Simulation summary

PtAl2 in Fm-3m, fluorite-type structure, in tension along [210], other stresses relaxed by r²SCAN (remark: past the first instability in r2SCAN) => distance between the Al-Al neighbours that the load stretches most (at 25% tensile strain) 3.697 Å, distance between the Al-Al neighbours that the load stretches most (at 27.5% tensile strain) 3.761 Å, distance between the Al-Al neighbours that the load stretches most (at 30% tensile strain) 3.825 Å, distance between the Al-Al neighbours that the load stretches most (at 32.5% tensile strain) 3.886 Å, distance between the Al-Al neighbours that the load stretches most (at 35% tensile strain) 3.939 Å, distance between the Al-Al neighbours that the load stretches most (at 37.5% tensile strain) 3.983 Å